First-principles data

We ran CCSD(T) with measured sublimation enthalpies and rev-vdW-DF2's formation energy of the solid on the reaction NbCl₅(g) + 13/12 Si₃H₈(g) → NbSi₂(s) + 5/4 SiCl₄(g) + 13/3 H₂(g) and found that its reaction enthalpy at 298 K is -3.97 eV.
When the reaction Si-O + H2O → Si-OH + H-O of one molecule with one Si-O bond in a-Al₂SiO₅ (at one 1.61 Å bond chosen for a low-energy saddle point, where the Si under attack has 4 O neighbours and the leaving O has 1 Si and 1 Al, its other bond lying at 122° to this one) is calculated with rev-vdW-DF2 on r2SCAN+rVV10 geometries (remark: not checked against measurements; a learned potential made the glass; other bonds change too; the search is unsure in glasses with a metal), the pre-reactive complex energy relative to the separated reactants (free molecule and empty glass) is -0.64 eV.
We ran DFT-PBEsol on Ga₀.₇₅Sc₀.₂₅N in the flat-layer P6_3/mmc-type hexagonal structure (planarity imposed), 16.7% of cation sites occupied by B (cell and ions relaxed to zero stress, single Ga₂₈Sc₁₂B₈N₄₈ SQS cell) (remark: not checked against measurements) and found that its energy referenced to the wurtzite polymorph is 226.2 meV per formula unit.
When a Ga atom (bonded to 4 O at 1.82 to 1.86 Å) in amorphous mixed oxide of indium, gallium and zinc in the atomic proportions 1:1:4 (pristine, quenched model 3) is calculated with r2SCAN with semicore states (remark: such values missed their lab check; a learned potential made the glass), the ⁷¹Ga quadrupole coupling constant (C_Q) is 7.6 MHz.
We ran rev-vdW-DF2 on trimethylsilyl chloride adsorbed on the bare (110) surface of RuAl (coverage 1.00 per nm², reacted: split into SiC2H6 (on Ru), CH3 (on Ru) and Cl (on Al and Ru), 1 Si-C and 1 Si-Cl bonds opened) (remark: the same calculation in r2SCAN+rVV10 missed its lab check; other products may be lower) and found that its E_ads for reactive adsorption from the gas phase (negative if exothermic) is -1.93 eV.
When Cu dissolved in hexagonal tantalum nitride [#187] (chemical potentials bounded by the elemental phases or spontaneous vacancy formation, competing compounds not considered) is calculated with optB86b-vdW on r2SCAN geometries (remark: not checked against measurements; this route is in doubt), the Q_int (equilibrium, Ta-rich, from the most stable site) is 7.56 eV and the Q_int (equilibrium, N-rich, from the most stable site) is 10.23 eV.
We ran r2SCAN ΔSCF on r2SCAN+rVV10 geometries on surface-fluorinated monoclinic ZrO₂(001) bearing 7.5 bridging fluorine atoms per square nanometer (remark: its lab check passed, but had no case like this; its calibration, in a metal, may not carry over) and found that its interior Zr 3d5/2 XPS peak position (ca. 5 Å deep) on a vacuum-referenced binding-energy scale calibrated with one measured line is 187.76 eV.
We ran DD-RSH-CAM on interstitial Cr in cubic strontium titanate [#221] (remark: this charge state isn't settled) and found that its nearest-neighbour Cr–O distance, charge state +5 is 1.57 Å, its nearest-neighbour Cr–O distance, charge state +4 is 1.66 Å, its nearest-neighbour Cr–O distance, charge state +3 is 1.86 Å and its nearest-neighbour Cr–O distance, charge state +2 is 1.94 Å.
When the gas-phase dissociative electron attachment e⁻ + GaMe(OiPr) → GaMe + OiPr⁻ is calculated with ωB97M-V//ωB97X-D3(BJ) (remark: not checked against measurements), the thermochemical reaction threshold ΔE(0 K) is 0.54 eV.
When a freestanding Hf₀.₅Zr₀.₅O₂ membrane with (110) faces and 8 cation layers, derived from the monoclinic P21/c polymorph (ordering: alternating Hf/Zr planes, cell: 2×1, adsorbates: none) is calculated with one-shot HSE06 on r2SCAN+rVV10 orbitals and geometries (remark: this method missed its lab check; the k-mesh can miss a band edge), the bulk-referenced ionization potential on the side with the higher vacuum level is 6.89 eV and the ionization energy from the bulk VBM at the surface with the lower vacuum level is 6.84 eV.
We ran r2SCAN+rVV10 on the removal of one surface atom as GeF4(g) on initially bare Si0.5Ge0.5(100), with buckled dimers (p(2×2)), after adsorbing 16.3 F per nm² (1.23 nm² cell) (remark: not checked against measurements; a rebuilt layer, which a real surface needn't reach; an upper bound; one random arrangement of the alloy) and found that its removal energy of the most easily removed site found, with surface species providing any ligands is 4.73 eV.
When an O atom (bonded to H and C, and to 2 Mo of the surface) of intact adsorbed iPrOH on Mo(110), with half a layer of O in threefold hollows (2×1) (coverage 0.89 per nm²) is calculated with PBEsol ΔSCF on r2SCAN+rVV10 geometries (remark: not checked against measurements), the core-level O 1s binding-energy shift (relative to O bonded to H and C in gaseous iPrOH, after adding the adsorbate-free surface's work function) is 0.21 eV.